Relaxed structures from a DFT study of interstitial Na at the perfect screw dislocation in CdTe (F-43m)

They can include metastable forms and reference structures, such as a clean host or a free molecule. Learned potentials proposed many of the starting structures, and made any amorphous part.

The defect in the dipole's cell (Cd288NaTe288, charge +2, net moment 1 μB), relaxed in r2SCAN:
577
Lattice="24.4714 -22.6404 2.3182 23.7863 22.6404 -2.3204 0 0 18.5481" pbc="T T T"
Te 14.299 10.77 -1.08
Cd 16.996 11.635 -0.868
Cd 33.034 11.891 -0.859
Te 17.042 14.462 -0.891
Cd 30.329 8.12 -0.785
Te 27.674 7.123 -0.669
Cd 22.31 7.962 -0.658
Te 30.356 10.946 -0.703
Te 22.331 10.798 -0.64
Cd 24.991 11.788 -0.608
Cd 19.674 15.483 -0.543
Cd 27.649 15.613 -0.493
Te 24.99 14.621 -0.442
Te 19.712 18.317 -0.253
Te 27.597 18.438 -0.188
Cd 22.345 19.342 -0.164
Te 2.28 -0.456 0.28
Cd 4.935 0.528 0.315
Cd 45.109 0.386 0.417
Cd 14.45 -3.308 0.484
Te 10.287 -0.43 0.529
Te 42.436 -0.629 0.629
Te 4.894 3.353 0.573
Cd 7.561 4.296 0.762
Te 7.569 7.134 0.811
Cd 39.761 4.227 0.869
Te 39.743 7.059 1.035
Cd 36.156 -7.121 1.136
Cd 10.256 8.013 1.079
Cd 37.051 0.577 1.179
Te 37.05 3.387 1.202
Cd 12.96 11.713 1.217
Te 36.495 -4.261 1.254
Te 12.94 3.244 1.292
Cd 34.37 8.104 1.316
Cd 11.928 -6.944 1.437
Cd 12.911 0.408 1.401
Te 15.624 6.991 1.367
Te 34.373 10.932 1.437
Cd 15.629 4.15 1.531
Cd 31.647 4.38 1.526
Te 31.683 7.197 1.52
Te 18.31 10.777 1.502
Te 9.254 -7.916 1.643
Te 34.316 -0.225 1.563
Cd 18.297 7.935 1.55
Cd 29.003 11.859 1.629
Te 11.933 -4.111 1.746
Cd 34.12 -2.97 1.737
Te 20.99 3.229 1.712
Te 29.007 3.369 1.714
Te 23.663 7.051 1.664
Cd 26.322 8.039 1.653
Te 26.343 10.871 1.701
Cd 20.983 11.73 1.668
Te 18.333 -0.583 1.832
Cd 23.644 4.22 1.759
Te 20.967 14.568 1.804
Te 29.005 14.689 1.805
Cd 20.986 0.4 1.935
Cd 28.975 0.552 1.893
Cd 23.632 15.549 1.877
Cd 6.468 -3.214 2.009
Te 26.353 -0.472 1.99
Cd 26.226 19.37 2.148
Te 23.565 18.377 2.192
Te 23.842 -4.287 2.433
Te 31.777 -4.23 2.415
Cd 26.473 -3.281 2.402
Cd 18.509 -3.362 2.5
Te 6.273 -0.428 2.617
Cd 0.919 0.483 2.617
Te 46.514 -0.513 2.696
Te 29.363 -7.982 2.837
Cd 23.959 -7.108 2.768
Te 15.861 -4.301 2.808
Cd 23.982 -18.429 2.871
Te 21.299 -8.071 2.857
Cd 32.047 -7.086 2.932
Cd 8.921 0.544 2.853
Te 21.312 -19.416 2.96
Te 23.994 -15.592 2.99
Cd 26.664 -14.624 2.988
Te 26.684 -11.783 2.952
Cd 21.312 -10.902 2.996
Cd 29.353 -10.832 3.027
Cd 41.06 0.366 2.994
Cd 18.642 -14.669 3.129
Cd 15.932 -7.117 3.124
Te 8.913 3.367 3.092
Te 18.638 -11.838 3.176
Te 34.737 -11.775 3.239
Te 41.068 3.214 3.163
Te 40.405 -4.39 3.325
Te 11.597 7.055 3.424
Cd 38.409 8.039 3.378
Cd 13.269 -10.788 3.546
Te 37.47 -8.076 3.48
Te 38.317 -0.435 3.493
Cd 35.712 4.335 3.545
Cd 37.903 -3.23 3.563
Cd 11.592 4.209 3.577
Te 35.713 7.157 3.618
Te 14.284 10.787 3.568
Te 13.264 -7.953 3.711
Cd 40.159 -7.173 3.672
Cd 14.287 7.939 3.666
Te 14.289 -0.661 3.841
Te 33.016 3.46 3.828
Cd 16.954 11.71 3.797
Cd 33.038 11.887 3.777
Te 16.932 14.591 3.822
Cd 32.92 0.661 3.906
Te 16.958 3.185 3.872
Te 19.646 6.99 3.869
Cd 30.332 8.118 3.85
Te 30.359 10.943 3.932
Cd 7.892 -6.999 3.986
Cd 19.623 4.151 4.007
Cd 27.649 4.295 4.031
Te 27.677 7.122 3.967
Cd 22.307 7.971 3.973
Te 22.326 10.809 3.985
Cd 24.99 11.789 4.021
Cd 16.936 0.339 4.105
Te 25.001 3.298 4.084
Cd 19.631 15.504 4.121
Cd 27.646 15.609 4.136
Cd 10.466 -3.166 4.19
Te 30.339 -0.411 4.221
Te 24.984 14.623 4.178
Te 7.822 -4.166 4.289
Cd 42.836 -3.267 4.336
Te 22.357 -0.531 4.276
Cd 24.995 0.474 4.29
Te 19.507 18.351 4.446
Te 27.582 18.434 4.435
Cd 22.209 19.335 4.513
Te 27.839 -4.245 4.733
Cd 22.496 -3.336 4.732
Cd 30.443 -3.197 4.724
Te 19.854 -4.319 4.831
Te 2.261 -0.463 4.916
Cd 45.14 0.428 5.044
Cd 4.921 0.516 4.951
Te 25.324 -8.033 5.097
Cd 27.984 -7.07 5.134
Cd 14.45 -3.307 5.119
Te 25.349 -19.331 5.178
Cd 28.018 -18.362 5.212
Cd 19.949 -7.136 5.172
Te 42.463 -0.575 5.241
Te 10.284 -0.432 5.167
Te 4.886 3.343 5.21
Cd 19.965 -18.466 5.291
Te 28.026 -15.525 5.309
Cd 22.646 -14.669 5.314
Te 22.66 -11.831 5.312
Cd 25.327 -10.87 5.265
Te 33.471 -7.931 5.305
Te 19.973 -15.629 5.434
Cd 30.698 -14.572 5.435
Te 30.727 -11.725 5.36
Te 17.283 -8.065 5.433
Cd 7.553 4.286 5.399
Te 7.561 7.124 5.448
Cd 17.293 -10.894 5.506
Cd 33.412 -10.801 5.531
Cd 39.765 4.233 5.509
Te 39.745 7.063 5.675
Cd 10.248 8 5.719
Te 14.608 -11.768 5.837
Cd 36.176 -7.141 5.8
Cd 37.054 0.59 5.84
Te 36.606 -4.275 5.932
Te 12.938 3.242 5.928
Te 37.053 3.397 5.85
Cd 12.944 11.685 5.886
Cd 12.909 0.406 6.038
Te 15.623 6.988 6.003
Cd 34.37 8.104 5.958
Cd 11.93 -6.945 6.073
Te 18.314 10.771 6.108
Te 34.373 10.932 6.076
Te 34.332 -0.241 6.213
Cd 15.627 4.147 6.167
Cd 31.648 4.376 6.156
Te 31.684 7.192 6.156
Cd 18.298 7.928 6.165
Te 9.256 -7.92 6.277
Na 40.688 -4.824 6.336
Te 20.988 3.228 6.333
Te 29.007 3.367 6.349
Te 23.661 7.053 6.292
Cd 26.319 8.039 6.286
Te 26.341 10.871 6.33
Cd 20.981 11.742 6.296
Cd 29.002 11.858 6.261
Te 11.934 -4.112 6.38
Cd 34.215 -2.988 6.448
Cd 23.641 4.221 6.391
Te 20.973 14.58 6.428
Te 29.005 14.688 6.433
Te 18.332 -0.584 6.465
Cd 28.976 0.55 6.525
Cd 23.641 15.552 6.503
Cd 6.456 -3.218 6.638
Te 26.353 -0.471 6.623
Cd 20.984 0.4 6.565
Te 23.552 18.379 6.805
Cd 26.215 19.37 6.767
Cd 26.474 -3.281 7.019
Te 23.844 -4.287 7.063
Te 31.832 -4.224 7.06
Cd 18.509 -3.363 7.134
Te 46.491 -0.512 7.336
Te 6.264 -0.433 7.253
Cd 0.906 0.468 7.256
Cd 23.96 -7.108 7.402
Te 15.861 -4.303 7.443
Cd 23.998 -18.417 7.508
Te 21.3 -8.07 7.493
Te 29.368 -7.978 7.473
Cd 8.913 0.535 7.49
Te 21.322 -19.385 7.593
Te 24 -15.582 7.627
Cd 26.671 -14.618 7.625
Te 26.688 -11.777 7.589
Cd 21.313 -10.901 7.632
Cd 32.052 -7.085 7.579
Cd 41.095 0.372 7.65
Cd 29.358 -10.827 7.665
Te 8.906 3.358 7.728
Cd 18.645 -14.668 7.766
Te 18.64 -11.837 7.813
Cd 15.933 -7.118 7.76
Te 41.074 3.215 7.801
Te 34.722 -11.788 7.884
Cd 38.409 8.038 8.02
Te 38.349 -0.458 8.122
Te 11.589 7.04 8.063
Cd 13.27 -10.789 8.184
Te 37.446 -8.106 8.162
Cd 11.585 4.194 8.216
Cd 35.709 4.337 8.193
Te 14.296 10.754 8.215
Te 13.264 -7.954 8.348
Cd 37.914 -3.241 8.285
Te 35.712 7.158 8.261
Cd 14.28 7.913 8.31
Cd 33.035 11.888 8.414
Te 14.286 -0.665 8.477
Cd 32.919 0.664 8.546
Te 16.956 3.177 8.507
Te 33.012 3.462 8.462
Te 19.648 6.972 8.484
Cd 30.328 8.118 8.483
Cd 16.999 11.585 8.47
Te 17.057 14.411 8.539
Cd 40.135 -7.287 8.595
Cd 7.893 -7.002 8.618
Cd 19.625 4.136 8.633
Te 27.673 7.122 8.601
Cd 22.303 7.968 8.603
Te 22.328 10.805 8.606
Te 30.356 10.943 8.566
Cd 16.934 0.332 8.74
Te 24.997 3.298 8.716
Cd 27.646 4.295 8.665
Cd 24.991 11.79 8.651
Cd 10.464 -3.17 8.821
Te 24.993 14.623 8.803
Cd 19.677 15.489 8.787
Cd 27.654 15.61 8.767
Te 7.821 -4.168 8.915
Te 22.353 -0.531 8.908
Te 30.335 -0.41 8.855
Cd 24.992 0.473 8.923
Te 27.59 18.437 9.048
Te 19.621 18.313 9.143
Cd 42.707 -3.36 9.201
Cd 22.263 19.325 9.171
Te 40.156 -4.546 9.319
Cd 30.421 -3.199 9.334
Te 27.822 -4.249 9.356
Cd 22.494 -3.336 9.361
Te 19.853 -4.32 9.466
Te 2.256 -0.465 9.554
Cd 4.916 0.514 9.589
Te 25.318 -8.034 9.733
Cd 45.138 0.417 9.701
Te 25.343 -19.343 9.817
Cd 28.011 -18.371 9.85
Cd 19.948 -7.138 9.807
Cd 27.979 -7.073 9.768
Cd 14.45 -3.311 9.755
Te 10.279 -0.438 9.803
Te 4.884 3.341 9.847
Cd 19.972 -18.464 9.936
Te 28.021 -15.533 9.946
Te 22.658 -11.831 9.949
Cd 25.325 -10.871 9.901
Te 42.47 -0.589 9.896
Cd 22.647 -14.668 9.952
Te 30.719 -11.732 10
Te 33.451 -7.942 9.951
Cd 7.552 4.286 10.036
Te 19.974 -15.628 10.072
Cd 30.693 -14.579 10.074
Cd 17.293 -10.895 10.143
Te 17.282 -8.066 10.071
Te 7.563 7.124 10.085
Cd 33.402 -10.809 10.178
Cd 39.765 4.221 10.156
Te 39.744 7.053 10.313
Cd 10.251 8.004 10.356
Te 14.607 -11.769 10.476
Cd 36.144 -7.113 10.462
Cd 37.068 0.556 10.482
Te 37.056 3.37 10.483
Cd 12.958 11.711 10.513
Te 36.429 -4.248 10.582
Te 12.933 3.229 10.566
Te 15.623 6.962 10.643
Cd 34.365 8.108 10.597
Cd 11.93 -6.948 10.709
Cd 12.905 0.395 10.676
Te 34.37 10.935 10.715
Cd 15.623 4.124 10.806
Cd 31.641 4.381 10.788
Te 31.678 7.198 10.791
Cd 18.318 7.839 10.815
Te 18.365 10.666 10.768
Te 9.255 -7.919 10.912
Te 34.32 -0.217 10.86
Te 23.657 7.05 10.924
Cd 26.316 8.039 10.92
Cd 21.002 11.711 10.939
Cd 29.001 11.86 10.896
Te 11.933 -4.115 11.013
Te 20.986 3.224 10.969
Te 29.002 3.368 10.984
Cd 23.638 4.219 11.026
Te 26.34 10.872 10.963
Cd 34.076 -2.951 11.129
Te 18.331 -0.587 11.102
Te 21.024 14.543 11.078
Te 29.007 14.69 11.068
Cd 23.673 15.547 11.145
Cd 20.984 0.396 11.201
Cd 28.97 0.55 11.16
Cd 6.462 -3.216 11.265
Te 26.347 -0.471 11.258
Te 23.628 18.372 11.443
Cd 26.272 19.379 11.401
Cd 26.464 -3.281 11.647
Te 23.834 -4.287 11.697
Te 31.729 -4.238 11.708
Cd 18.509 -3.366 11.771
Te 6.264 -0.434 11.889
Cd 0.911 0.473 11.901
Cd 23.956 -7.108 12.039
Te 46.505 -0.516 11.984
Cd 23.994 -18.422 12.148
Te 21.296 -8.072 12.13
Te 29.347 -7.987 12.112
Te 15.86 -4.305 12.081
Cd 8.913 0.535 12.126
Te 21.32 -19.393 12.237
Te 26.679 -11.784 12.227
Cd 32.029 -7.092 12.218
Te 23.996 -15.588 12.265
Cd 26.666 -14.624 12.262
Cd 21.31 -10.903 12.27
Cd 29.347 -10.836 12.303
Cd 41.101 0.348 12.287
Cd 18.642 -14.672 12.406
Cd 15.931 -7.12 12.398
Te 41.073 3.198 12.444
Te 8.905 3.358 12.365
Te 18.637 -11.84 12.451
Te 34.736 -11.785 12.519
Te 11.588 7.036 12.698
Cd 38.409 8.035 12.656
Cd 13.267 -10.789 12.823
Te 37.48 -8.083 12.78
Cd 37.927 -3.298 12.832
Te 38.362 -0.498 12.755
Cd 35.712 4.33 12.819
Te 14.3 10.748 12.839
Cd 11.584 4.192 12.852
Te 35.713 7.152 12.893
Cd 14.279 7.91 12.94
Te 13.261 -7.953 12.987
Cd 40.196 -7.262 13.137
Te 14.287 -0.669 13.116
Te 16.958 3.168 13.148
Te 33.005 3.485 13.099
Cd 30.324 8.121 13.12
Cd 17.017 11.54 13.079
Cd 33.03 11.892 13.053
Te 17.089 14.352 13.092
Cd 32.902 0.692 13.185
Te 19.66 6.945 13.152
Te 27.668 7.125 13.238
Cd 22.312 7.953 13.247
Te 30.35 10.947 13.206
Cd 7.895 -6.999 13.255
Cd 19.631 4.112 13.284
Cd 27.643 4.297 13.302
Te 22.343 10.788 13.256
Cd 25 11.784 13.294
Cd 16.936 0.325 13.38
Te 24.994 3.299 13.354
Cd 19.678 15.478 13.397
Cd 27.667 15.611 13.41
Te 7.827 -4.164 13.545
Cd 10.472 -3.168 13.456
Te 22.351 -0.529 13.548
Te 30.325 -0.403 13.494
Te 25.012 14.616 13.451
Cd 24.991 0.473 13.561
Te 27.624 18.438 13.69
Te 40.243 -4.533 13.846
Cd 42.824 -3.37 13.83
Te 19.704 18.294 13.78
Cd 22.324 19.322 13.79
Te 27.781 -4.254 14
Cd 22.495 -3.334 14.001
Cd 30.367 -3.191 13.987
Te 19.853 -4.32 14.104
Te 2.268 -0.46 14.195
Cd 4.925 0.522 14.228
Cd 45.135 0.411 14.342
Te 25.309 -8.038 14.372
Cd 19.947 -7.138 14.446
Cd 27.969 -7.076 14.409
Cd 14.449 -3.313 14.395
Te 10.283 -0.435 14.438
Te 25.345 -19.339 14.456
Cd 28.013 -18.369 14.487
Cd 25.319 -10.875 14.539
Te 42.473 -0.607 14.542
Te 4.888 3.347 14.485
Cd 19.965 -18.471 14.577
Te 28.021 -15.533 14.583
Cd 22.644 -14.673 14.589
Te 22.653 -11.835 14.587
Te 30.717 -11.735 14.635
Te 33.448 -7.948 14.576
Te 19.971 -15.634 14.711
Cd 30.693 -14.581 14.709
Te 17.281 -8.067 14.708
Cd 7.555 4.29 14.673
Te 7.564 7.127 14.722
Cd 17.292 -10.897 14.781
Cd 33.4 -10.813 14.805
Cd 39.761 4.216 14.79
Te 39.742 7.049 14.949
Cd 10.252 8.005 14.99
Te 14.607 -11.772 15.112
Cd 36.144 -7.106 15.065
Te 36.366 -4.242 15.127
Cd 37.07 0.544 15.096
Te 37.053 3.361 15.11
Cd 12.957 11.706 15.131
Te 12.935 3.233 15.203
Cd 34.366 8.107 15.228
Cd 11.926 -6.945 15.348
Cd 12.908 0.399 15.312
Te 15.623 6.968 15.279
Te 34.37 10.935 15.349
Cd 15.625 4.131 15.443
Cd 31.638 4.388 15.432
Te 31.677 7.204 15.429
Te 18.362 10.678 15.414
Te 34.312 -0.205 15.484
Cd 18.316 7.85 15.463
Cd 29 11.861 15.541
Te 9.25 -7.915 15.553
Te 20.988 3.225 15.626
Te 29 3.372 15.622
Te 23.66 7.048 15.575
Cd 26.318 8.039 15.564
Te 26.34 10.872 15.613
Cd 21.005 11.706 15.575
Te 11.93 -4.112 15.655
Cd 34.024 -2.937 15.676
Te 18.334 -0.586 15.743
Cd 23.643 4.217 15.67
Te 21.027 14.537 15.705
Te 29.004 14.692 15.72
Cd 20.987 0.396 15.847
Cd 28.965 0.555 15.801
Cd 23.675 15.541 15.782
Cd 6.491 -3.21 15.904
Te 26.344 -0.471 15.898
Cd 26.309 19.384 16.04
Te 23.671 18.369 16.073
Te 23.828 -4.289 16.341
Te 31.711 -4.24 16.335
Cd 26.455 -3.28 16.303
Cd 18.511 -3.365 16.411
Te 6.276 -0.428 16.526
Cd 0.914 0.476 16.538
Te 46.513 -0.524 16.621
Te 29.349 -7.987 16.748
Cd 23.954 -7.11 16.679
Te 15.861 -4.303 16.72
Cd 23.992 -18.423 16.786
Te 21.294 -8.074 16.769
Cd 32.033 -7.093 16.843
Cd 8.923 0.544 16.763
Te 21.32 -19.398 16.876
Te 23.996 -15.588 16.902
Cd 26.665 -14.624 16.899
Te 26.679 -11.784 16.863
Cd 21.308 -10.905 16.908
Cd 29.348 -10.835 16.938
Cd 41.075 0.335 16.917
Cd 43.745 4.164 16.892
Cd 18.64 -14.675 17.043
Cd 15.931 -7.118 17.035
Te 8.912 3.367 17.002
Te 18.636 -11.843 17.089
Te 34.734 -11.785 17.15
Te 41.066 3.189 17.079
Te 40.296 -4.473 17.274
Te 11.594 7.049 17.335
Cd 38.407 8.038 17.288
Te 37.469 -8.089 17.389
Cd 37.776 -3.271 17.429
Te 38.324 -0.485 17.402
Cd 35.713 4.329 17.446
Cd 13.267 -10.787 17.457
Cd 11.591 4.204 17.488
Te 35.712 7.152 17.525
Te 13.261 -7.953 17.623
Cd 40.186 -7.265 17.639
Cd 14.285 7.928 17.573
Te 33.008 3.481 17.737
Te 14.289 -0.663 17.753
Cd 32.902 0.687 17.817
Te 16.958 3.179 17.787
Te 19.65 6.973 17.809
Cd 7.891 -6.996 17.899
Cd 19.627 4.137 17.93
Cd 27.648 4.296 17.944
Cd 16.937 0.334 18.018
Te 24.999 3.298 17.997
Cd 10.467 -3.166 18.102
Te 30.326 -0.405 18.13
Te 7.823 -4.162 18.199
Te 22.355 -0.53 18.191
Cd 24.995 0.473 18.205
Cd 42.684 -3.392 18.4
Te 27.797 -4.251 18.645
Cd 22.496 -3.335 18.648
Cd 30.387 -3.192 18.635
Te 19.854 -4.319 18.745
Te 25.315 -8.037 19.009
Cd 27.976 -7.075 19.047
Te 25.347 -19.337 19.093
Cd 28.015 -18.365 19.125
Cd 19.947 -7.137 19.084
Te 28.023 -15.528 19.22
Cd 22.642 -14.674 19.226
Te 22.655 -11.836 19.224
Cd 25.321 -10.874 19.176
Te 33.456 -7.94 19.208
Te 19.97 -15.638 19.348
Cd 30.696 -14.576 19.346
Te 30.722 -11.73 19.271
Te 17.282 -8.065 19.345
Cd 17.292 -10.895 19.417
Cd 33.406 -10.808 19.437
Te 14.606 -11.77 19.747
